rev-vdW-DF2//r2SCAN+rVV10 predicts that a neutral Mg atom on Ga's site in N-adatom 2×2 surface of GaN(0001), covered with H (1.05 nm² slab cell) (remark: r2SCAN+rVV10 missed its lab check; the polar slab has an unscreened field) has a segregation energy from the fifth atomic layer to the third atomic layer (negative if favourable) of -0.52 eV.